Simulation summary

Task: estimate the r2SCAN result for neutral Hf on the Al site in HfPt5Al in P4/mmm (28-atom host supercell).
Answer: N(E) within ~0.4 eV of EF 0.266 states/eV per atom

Task: estimate the LDA result for CaZn3Ga in I4mm.
Answer: N(E) within ~0.4 eV of EF 0.400 states/eV per atom

Task: estimate the HISS result for neutral Sc on the Ag site (site 2 of 3) in Sc6IrAg5 in C2/m (36-atom host supercell).
Answer: N(E) within ~0.4 eV of EF 0.537 states/eV per atom

Q: What does PBEsol give for CaMnIrGe2 in I-4m2?
A: The N(E) within ~0.4 eV of EF is 0.450 states/eV per atom, the spin polarization around the Fermi energy is -21.57 %, the modulus of rigidity (Hill average) is 59.68 GPa, the polycrystalline Young's modulus (Hill) is 152.6 GPa, the elastic stiffness constant C11 is 187.5 GPa and the elastic stiffness constant C12 is 74.02 GPa.